First-principles data

reaction Mo(C2H5)Cp2Cl* → MoCp2Cl* + C2H5* on Mo(110)
functional: harmonic transition-state theory on RPBE//rev-vdW-DF2
remark: a lower path, on which other bonds change too, may exist
log₁₀ of the forward rate constant kf (s⁻¹) at 200 °C: 3.9
log₁₀ of the forward rate constant kf (s⁻¹) at 300 °C: 5.5
log₁₀ of the forward rate constant kf (s⁻¹) at 400 °C: 6.6
log10 of the reverse rate constant in s⁻¹ at 300 °C, per site at unit coverages: -0.1

4H-carborundum, O_{i} diffusion, path: the lowest for long-range travel within one plane, charge 0
functional: PBEsol
remark: a rival form or path lies close; not checked against measurements
ΔP_min, lowest principal value of the transition-state elastic dipole tensor less the orientational average of the ground-state one (P > 0 for expansion): -22.7 eV
middle eigenvalue of ΔP = P_saddle − ⟨P_ground state⟩, with ⟨ ⟩ the average over orientations (positive for lattice expansion): 10.7 eV
ΔP_max, largest principal elastic dipole of the transition state after subtracting the orientation-averaged ground-state dipole (positive for dilatation of the crystal): 13.6 eV

neutral complex [Pt(SO4)(H2O)3] in water, square planar, singlet, ligand bound by 1 sulfuryl O; ligand, in any protonation state: sulfate
functional: B3LYP-D4/C-PCM with no outer waters
highest vibrational wavenumber in the harmonic approximation: 3767 cm^-1

CH3CH(CH2)NCHCNC(CH2)CH2 adsorbed at the Ni-terminated (100) face of δ-Ni2Si, with axes b < a < c
functional: rev-vdW-DF2
remark: this method missed its lab check
formation energy taking CH4(g), NH3(g) and H2(g) as reference states: 8.40 eV

cobalt metal (P6_3/mmc, #194), under [0001] uniaxial compressive stress
functional: r2SCAN
σ_true (compression positive) at compressive strain ε = 0.8%: 2.94 GPa
σ_true (compression positive) at compressive strain ε = 2%: 7.63 GPa
σ_true (compression positive) at compressive strain ε = 4%: 16.3 GPa
σ_true (compression positive) at compressive strain ε = 6%: 25.4 GPa
σ_true (compression positive) at compressive strain ε = 8%: 33.6 GPa
σ_true (compression positive) at compressive strain ε = 10%: 39.2 GPa

MgY2Ge2 (P4/mbm, #127), r2SCAN-optimized geometry
functional: PBEsol
ρλ along the a axis at constant λ: 41.4 ×10⁻¹⁶ Ω m²
(ρ₀λ)_c, constant mean free path: 21.4 ×10⁻¹⁶ Ω m²
resistivity × mean free path (constant MFP, based on direction-averaged conductivity): 31.6 ×10⁻¹⁶ Ω m²

neutral complex [SbCl(OH)2] in water, trigonal-pyramidal geometry, singlet state
functional: B3LYP-D4/C-PCM with 12 explicit outer waters
average bond distance r(Sb–Cl): 2.463 angstrom
Sb–O(H) bond length (avg.): 1.997 angstrom
number of hydrogen bonds donated to outer-sphere water molecules: 2
no. of H-bonds accepted from outer H₂O: 3

Al2O3 (R-3c), corundum-type structure, in compression along [0001], other stresses relaxed
functional: PBEsol
remark: past the first instability in r2SCAN
σ_true (compression positive) at compressive strain ε = 24%: 106.0 GPa
σ_true (compression positive) at compressive strain ε = 26%: 117.8 GPa
σ_true (compression positive) at compressive strain ε = 28%: 129.5 GPa
σ_true (compression positive) at compressive strain ε = 30%: 143.7 GPa

reaction Ru(tmm)(CO)* → Ru(tmm)* + CO* on Ru(10-15), tmm: trimethylenemethane
functional: RPBE//rev-vdW-DF2
remark: this method puts whole depositions too far uphill
ΔEr (each adsorbed species calculated separately): 0.27 eV

A-type lanthanum sesquioxide, V_{La}, total spin moment of 1 μB in the -2 charge state and 0 μB in the -3 charge state
functional: HISS
remark: one charge is never the lowest (negative U); such values missed their lab check
vertical emission energy for radiative electron capture at charge state -2: 3.05 eV

In2O3 with an amorphous structure, In atom (neighbours O at 2.05, 2.13, 2.17 and 2.20 Å; H at 1.82 Å; nearest metal In at 3.24 Å; 1.82 Å from the defect) at interstitial H (charge -1; as H on metal; nearest metals In at 1.8 Å, In at 2.0 Å, In at 2.5 Å, In at 3.3 Å and In at 3.7 Å)
functional: HSE06 ΔSCF on r²SCAN geometries
remark: not checked against measurements; a learned potential made the glass; usually not the lowest form at this charge; without the cell's charged background, about 0.2 eV higher per unit of positive charge
ΔEB(In 3d) with respect to the pristine-film In average: -0.08 eV

amorphous indium gallium zinc oxide with an atomic ratio of In:Ga:Zn = 1:1:2, Ga atom (bonded to 5 O; 2.49 Å from the defect) at an O vacancy holding one H (charge +1; as H on metal; the missing O was bonded to 1 In, 1 Ga and 2 Zn; nearest metals Zn at 1.6 Å, In at 2.0 Å, Ga at 2.5 Å, Zn at 3.1 Å and Zn at 3.3 Å)
functional: r2SCAN
remark: such values missed their lab check; a learned potential made the glass; includes a lasting rearrangement of the glass
⁷¹Ga quadrupolar coupling constant C_Q: -27.0 MHz
asymmetry parameter η of the electric field gradient tensor: 0.54